formula & space group & system & theory & remark & result \\
\hline
bare (110)-oriented molybdenum surface & - & C atom (in C2H5; bonded to 3 H and C, and to Mo of the surface) of reacted EtI (split into C2H5 (on Mo) and I (on Mo)), coverage 0.89 per nm² & RPBE ΔSCF on r2SCAN+rVV10 geometries & not checked against measurements; other products may be lower & core-level C 1s binding-energy shift (relative to C bonded to 3 H and C in gaseous EtI, after adding the adsorbate-free surface's work function) -1.38 eV \\
clean β-Si$_{3}$N$_{4}$(0001) slab & - & C atom (in C4H11NSi; bonded to 3 H and N; C-N 1.50 Å) of reacted SiMe3(NMe2) (split into C4H11NSi (on N and Si), H (on N) and CH3 (on Si)), coverage 0.67 per nm² & PBEsol ΔSCF on r2SCAN+rVV10 geometries & not checked against measurements; the surface is metastable, as it has a lower form; other products may be lower & C 1s binding energy shift vs. C bound to 3 H and N in gas-phase DMATMS 1.36 eV \\
bare, unpassivated (001) surface of the C54 polymorph of TiSi$_{2}$ & - & C atom (bonded to H, 2 C and Mg, and to Ti of the surface) of intact adsorbed MgCp2, coverage 0.64 per nm² & PBEsol ΔSCF on r2SCAN+rVV10 geometries & not checked against measurements; the thin slab distorts; the surface is metastable, as it has a lower form; partly dissociated, with a bond stretched by over 18% & core-level C 1s binding-energy shift (relative to C bonded to H, 2 C and Mg in gaseous MgCp2, after adding the adsorbate-free surface's work function) -1.73 eV \\
(101)-oriented α-cristobalite SiO$_{2}$ with a single-silanol surface concentration of 4.9 × 10¹⁴ cm⁻² & - & C atom (in a molecule with no bond to the surface; bonded to H and 2 C; one of 5 alike) of intact adsorbed PhSH, coverage 0.61 per nm² & r2SCAN ΔSCF on r2SCAN+rVV10 geometries & not checked against measurements & core-level C 1s binding-energy shift (relative to C bonded to H and 2 C in gaseous PhSH, 1.39 and 1.40 Å from its heavy neighbours) -0.11 eV; initial-state part of the C 1s shift (relative to C bonded to H and 2 C in gaseous PhSH, 1.39 and 1.40 Å from its heavy neighbours) 0.55 eV; final-state (screening) part of the C 1s shift (relative to C bonded to H and 2 C in gaseous PhSH, 1.39 and 1.40 Å from its heavy neighbours) -0.66 eV \\
a-Al$_{2}$O$_{3}$ with OH coverage of 7.2 nm⁻² & - & C atom (bonded to 3 H and Si; one of 3 alike) of intact adsorbed SiMe3F, coverage 0.90 per nm² & PBEsol ΔSCF on r2SCAN+rVV10 geometries & not checked against measurements; one small patch, and a learned potential made the glass; the surface is metastable, as it has a lower form & core-level C 1s binding-energy shift (relative to C bonded to 3 H and Si in gaseous SiMe3F) -0.27 eV \\
SiO$_{2}$ on the {0001} faces of 4H-SiC (structural model 4) & - & C atom (bonded to 4 Si at 1.87 to 1.92 Å; 0.7 Å into the 4H-SiC from the interface at the C face (000-1) of 4H-SiC) in a stack & PBEsol ΔSCF on HSE06 geometries & atoms' shifts narrowly missed their lab check; one small model of the interface & C 1s chemical shift from the average binding energy in the bulk-like region of the 4H-SiC 0.40 eV; initial-state shift of the carbon 1s binding energy from its mean value inside the 4H-SiC 0.23 eV; final-state contribution to the C 1s core-level shift relative to the mean line inside the 4H-SiC 0.17 eV \\
Ru(0001)-p(2×2)-O (θ = 1/4, hcp sites) & - & C atom (bonded to H and 2 C, and to Ru of the surface) of intact adsorbed MgCp2, coverage 0.99 per nm² & RPBE ΔSCF on r2SCAN+rVV10 geometries & not checked against measurements; partly dissociated, with a bond stretched by over 18% & core-level C 1s binding-energy shift (relative to C bonded to H, 2 C and Mg in gaseous MgCp2, after adding the adsorbate-free surface's work function) -1.34 eV \\
amorphous HfO2 with 6.7 OH per nm² & - & C atom (bonded to 3 H and Si; one of 3 alike) of intact adsorbed SiMe3(NMe2), coverage 0.84 per nm² & r2SCAN ΔSCF on r2SCAN+rVV10 geometries & not checked against measurements; one small patch, and a learned potential made the glass & C 1s binding energy shift vs. C bound to 3 H and Si in gas-phase DMATMS -0.64 eV; initial-state C 1s CLS (ref.: C bonded to 3 H and Si in gas-phase DMATMS) 0.29 eV; C 1s XPS shift, final-state part (ref. C bonded to 3 H and 1 Si in SiMe3(NMe2) gas) -0.93 eV \\
4H-CSi & P6$_{3}$mc, No. 186 & arsenic on the silicon site complexed with oxygen on the carbon site, 4H polytype, charge +1, on the C site with 4 Si at 1.88 to 1.90 Å and the Si site with 4 C at 1.88 to 1.89 Å, atom: C with 3 Si at 1.85 to 1.90 Å and 1 As at 1.97 Å, 2.0 Å from the defect & HSE06 ΔSCF on r2SCAN geometries & such values missed their lab check & C 1s core-level shift relative to the same site in the perfect crystal 0.60 eV; C 1s XPS chemical shift vs. the mean of all carbon sites in the defect-free crystal 0.57 eV \\
hydroxylated anatase TiO2(001), with 4.7 terminal OH per nm² & - & C atom (in C5H16NSi, which has no bond to the surface; bonded to 3 H and Si; C-Si 1.85 Å; one of 2 alike) of reacted SiMe3(NMe2) (turned into C5H16NSi (with H from the slab, with no bond to the surface)), coverage 0.78 per nm² & r2SCAN ΔSCF on r2SCAN+rVV10 geometries & not checked against measurements; the real surface's full reconstruction is left out; other products may be lower & C 1s binding energy shift vs. C bound to 3 H and Si in gas-phase DMATMS 0.62 eV; initial-state C 1s CLS (ref.: C bonded to 3 H and Si in gas-phase DMATMS) 1.62 eV; C 1s XPS shift, final-state part (ref. C bonded to 3 H and 1 Si in SiMe3(NMe2) gas) -1.00 eV \\
bare NiAl(110) & - & C atom (bonded to H and 2 C; one of 3 alike) of intact adsorbed pyridine, coverage 1.08 per nm² & r2SCAN ΔSCF on r2SCAN+rVV10 geometries & not checked against measurements; a charge-transfer final state, so the main line may lie higher & core-level C 1s binding-energy shift (relative to C bonded to H and 2 C in gaseous pyridine, 1.39 and 1.39 Å from its heavy neighbours, after adding the adsorbate-free surface's work function) -0.76 eV; final-state (screening) part of the C 1s shift (relative to C bonded to H and 2 C in gaseous pyridine, 1.39 and 1.39 Å from its heavy neighbours, after adding the adsorbate-free surface's work function) -2.59 eV \\
bare RuAl (110) substrate & - & C atom (bonded to 3 H and C) of intact adsorbed Pt(MeCp)Me3, coverage 1.00 per nm² & PBEsol ΔSCF on r2SCAN+rVV10 geometries & not checked against measurements; partly dissociated, with a bond stretched by over 18%; at best metastable, as a reacted form is lower & core-level C 1s binding-energy shift (relative to C bonded to 3 H and C in gaseous Pt(MeCp)Me3, after adding the adsorbate-free surface's work function) -1.32 eV \\
bare Rh(111) & - & C atom (in C2H5Zn; bonded to 2 H, C and Zn) of the adsorbed product of the step ZnEt2 → ZnEt* + Et*, coverage 1.01 per nm² & r2SCAN ΔSCF on r2SCAN+rVV10 geometries & not checked against measurements; the product may have lower forms & core-level C 1s binding-energy shift (relative to C bonded to 2 H, C and Zn in gaseous ZnEt2, after adding the adsorbate-free surface's work function) -1.42 eV; initial-state part of the C 1s shift (relative to C bonded to 2 H, C and Zn in gaseous ZnEt2, after adding the adsorbate-free surface's work function) 0.85 eV; final-state (screening) part of the C 1s shift (relative to C bonded to 2 H, C and Zn in gaseous ZnEt2, after adding the adsorbate-free surface's work function) -2.27 eV \\
Ir(111)-(2×2)-O (θ = 1/4, fcc sites) & - & C atom (bonded to H, 2 C and Hf; one of 5 alike) of intact adsorbed HfCp(NMe2)3, coverage 0.98 per nm² & r2SCAN ΔSCF on r2SCAN+rVV10 geometries & not checked against measurements & core-level C 1s binding-energy shift (relative to C bonded to H, 2 C and Hf in gaseous HfCp(NMe2)3, after adding the adsorbate-free surface's work function) 0.28 eV; initial-state part of the C 1s shift (relative to C bonded to H, 2 C and Hf in gaseous HfCp(NMe2)3, after adding the adsorbate-free surface's work function) 1.74 eV; final-state (screening) part of the C 1s shift (relative to C bonded to H, 2 C and Hf in gaseous HfCp(NMe2)3, after adding the adsorbate-free surface's work function) -1.46 eV \\
NiSi(010) (clean surface, Pnma indexing, b = shortest axis) & - & C atom (bonded to 3 F and C; one of 2 alike) of intact adsorbed hexafluoroacetylacetone (enol), coverage 0.89 per nm² & r2SCAN ΔSCF on r2SCAN+rVV10 geometries & not checked against measurements; the thin slab distorts; the surface is metastable, as it has a lower form & core-level C 1s binding-energy shift (relative to C bonded to 3 F and C in gaseous Hhfac, 1.32, 1.34, 1.35 and 1.54 Å from its heavy neighbours, after adding the adsorbate-free surface's work function) -2.17 eV; initial-state part of the C 1s shift (relative to C bonded to 3 F and C in gaseous Hhfac, 1.32, 1.34, 1.35 and 1.54 Å from its heavy neighbours, after adding the adsorbate-free surface's work function) -0.08 eV; final-state (screening) part of the C 1s shift (relative to C bonded to 3 F and C in gaseous Hhfac, 1.32, 1.34, 1.35 and 1.54 Å from its heavy neighbours, after adding the adsorbate-free surface's work function) -2.09 eV \\
2×1-reconstructed Si(100) slab with both atoms of every dimer singly H-terminated & - & C atom (in C7H7O; bonded to H and 2 C; one of 5 alike) of reacted benzaldehyde (turned into C7H7O (with H from the slab, on Si)), coverage 0.85 per nm² & HSE06 ΔSCF on r2SCAN+rVV10 geometries & not checked against measurements; other products may be lower & core-level C 1s binding-energy shift (relative to C bonded to H and 2 C in gaseous benzaldehyde, 1.39 and 1.39 Å from its heavy neighbours) -1.71 eV \\